First-principles data

Task: estimate the SevenNet-l3i5 (machine-learned potential) result for cubic Zn<sub>6</sub>HfO<sub>8</sub> [No. 225].
Answer: B<sub>0</sub> 139 GPa

Task: estimate the GGA-PBEsol result for orthorhombic YScN<sub>2</sub> [No. 65].
Answer: B<sub>0</sub> 187 GPa

Task: estimate the GGA-PBEsol result for trigonal Ta<sub>2</sub>Si<sub>3</sub>C<sub>5</sub> [No. 156].
Answer: B<sub>0</sub> 211 GPa

Task: estimate the MACE-MPA-0 (machine-learned potential) result for orthorhombic Ti<sub>6</sub>HfNb<sub>2</sub>In<sub>3</sub> [No. 65].
Answer: B<sub>0</sub> 103 GPa

Task: estimate the EAM (force field) result for ZrTiCu [P4/mmm] (remark: doubtful: it relaxed to a cell whose proportions differ from the given one's by over 8%).
Answer: B<sub>0</sub> 108 GPa

Task: estimate the GGA-PBEsol result for tetragonal TaRu<sub>5</sub>Al<sub>4</sub> [No. 123].
Answer: B<sub>0</sub> 228 GPa

Task: estimate the PET-MAD-S 1.6 (machine-learned potential) result for InZnF3 [Pm-3m].
Answer: B<sub>0</sub> 86 GPa

Q: What does MACE-MPA-0 (machine-learned potential) give for Ga5PAs4 [I-4]?
A: The B<sub>0</sub> is 70 GPa.

Q: What does PET-OMat-S (machine-learned potential) give for rhombohedral Mg<sub>2</sub>Hg<sub>5</sub>Te<sub>7</sub> [No. 160]?
A: The B<sub>0</sub> is 33 GPa.

Q: What does GGA-PBEsol give for orthorhombic Hf<sub>2</sub>ZrTaSi<sub>2</sub> [No. 42]?
A: The B<sub>0</sub> is 163 GPa.

Q: What does GGA-PBEsol give for orthorhombic BaCdPt<sub>2</sub>In [No. 22] (remark: doubtful: it relaxed to a cell whose proportions differ from the given one's by over 8%)?
A: The B<sub>0</sub> is 86 GPa.

Task: estimate the GGA-PBEsol result for orthorhombic ZnCd<sub>4</sub>SeTe<sub>4</sub> [No. 44].
Answer: B<sub>0</sub> 45 GPa

Q: What does SevenNet-l3i5+D3(BJ) (machine-learned potential) give for monoclinic gallium tantalate [No. 12]?
A: The B<sub>0</sub> is 176 GPa.

Task: estimate the GGA-PBEsol result for tetragonal Hf<sub>2</sub>Ti<sub>2</sub>CN<sub>3</sub> [No. 99].
Answer: B<sub>0</sub> 264 GPa

Task: estimate the GGA-PBEsol result for orthorhombic In<sub>4</sub>AsP<sub>2</sub>Te [No. 65].
Answer: B<sub>0</sub> 71 GPa

Task: estimate the LDA result for orthorhombic In<sub>3</sub>Al<sub>2</sub>As<sub>2</sub>Bi<sub>3</sub> [No. 44].
Answer: B<sub>0</sub> 49 GPa